[HSE06] anatase TiO2, W-on-Ti substitution (W_Ti), μi = μi(pure element) for every species (remark: a hybrid suits this metal reservoir poorly; not checked against measurements): formation energy (EF = Eg/2) = 0.93 eV, energetically most favorable charge state, Fermi level halfway between VBM and CBM = 2 e, defect formation energy at the valence band maximum (q = +2) = -2.75 eV, defect formation energy at the valence band maximum (q = +1) = 0.89 eV